Calculated properties

- amorphous Al2O3 with a surface fluorine density of 7.2 nm⁻², surface Al atom (bonded to F and 4 O, and to F of the adsorbate; 1.8 Å below the adsorbate-free surface's top heavy atom) beside intact adsorbed MoF6, coverage 0.90 per nm²: HSE06 ΔSCF on r²SCAN+rVV10 geometries (remark: its lab check passed, but had no case like this; one small patch, and a learned potential made the glass; the surface is metastable, as it has a lower form; at best metastable, as a reacted form is lower) aluminum 2p3/2 core-electron binding energy shift (ΔCEBE) from the same level in the substrate 0.85 eV
- a-InGaZnO4 (low density, 4.75 g/cc), O atom (neighbours Ga at 1.99 Å (which has 5 O), In at 2.01 Å (4 O), Zn at 2.02 Å (4 O); 2.78 Å from the defect) at interstitial H (charge -1; as H on metal; nearest metals Zn at 1.6 Å, In at 2.5 Å, Zn at 2.7 Å, Zn at 3.0 Å and In at 3.1 Å): LAK ΔSCF on r²SCAN geometries (remark: not checked against measurements; a learned potential made the glass; usually not the lowest form at this charge; includes a lasting rearrangement of the glass; without the cell's charged background, about 0.2 eV higher per unit of positive charge) O 1s chemical shift in binding energy, referenced to the average of all O sites in the defect-free film -1.06 eV
- α-cristobalite SiO2(101) with 4.9 single silanols per nm², reaction Ta-O-H* + HfCl4 → Ta-O-HfCl3* + HCl (next cycle's ligand exchange; following O-H* + TaCl5 → O-TaCl4* + HCl and then O-TaCl4* + H2O → O-TaCl3(OH)* + HCl and then O-TaCl3(OH)* + H2O → O-TaCl2(OH)2* + HCl and then O-TaCl2(OH)2* + H2O → O-TaCl(OH)3* + HCl and then O-TaCl(OH)3* + H2O → O-Ta(OH)4* + HCl; the grafted Ta is bonded to one O and one OH of the surface), 1.63 nm² cell: r²SCAN+rVV10 (remark: this method missed its lab check on barriers; a higher saddle may lie on the way) activation energy from the adsorbed state 1.07 eV, energy of the transition state above the separated reactants -1.06 eV, reverse activation energy from the adsorbed products 0.18 eV, overall energy barrier including desorption (largest rise from any state to a later one) 1.22 eV
- Si(100)-(2×1), with one Cl on each dimer atom versus amorphous SiO2 with 4.1 OH per nm², initial uptake of HfCl4 with no inhibitor, precursor at 10 Pa: transition-state theory on HSE06-D3(BJ)//r²SCAN+rVV10 (no better than guessing on published processes) (remark: r2SCAN+rVV10 missed its lab check on sticking probabilities; first steps on ideal surfaces, not a film's selectivity; one patch of a glass that a learned potential made; the limits are for a further step that takes 1 s or no time; the slab has a lower form; this approach missed its lab check on selectivity; uptake on Cl-terminated Si is rough) lower-limit uptake-rate ratio of chlorine-passivated silicon to SiO2 at 150 °C (log10 scale) -37.4, lower-limit uptake-rate ratio of chlorine-passivated silicon to SiO2 at 250 °C (log10 scale) -33.3, lower-limit uptake-rate ratio of chlorine-passivated silicon to SiO2 at 350 °C (log10 scale) -30.5, upper limit at 150 °C of log10(uptake rate on Cl-terminated Si / uptake rate on SiO2) -27.7, upper limit at 250 °C of log10(uptake rate on Cl-terminated Si / uptake rate on SiO2) -23.3, upper limit at 350 °C of log10(uptake rate on Cl-terminated Si / uptake rate on SiO2) -20.3